Simulation summary

According to HSE06+D3, PdTe15O31 in P1 has a ΔEf of -0.94 eV/atom.

According to r²SCAN, Al4SiC2 in P21/c has a ΔEf of -0.09 eV/atom.

As measured, Ge3N4 (phase not stated) has a formation enthalpy of -63 kJ/mol. At the r²SCAN level, β-germanium nitride in P6_3/m shows a ΔEf of -0.16 eV/atom.

According to r²SCAN+rVV10, CuSnOF7 in C2/m has a ΔEf of -1.99 eV/atom.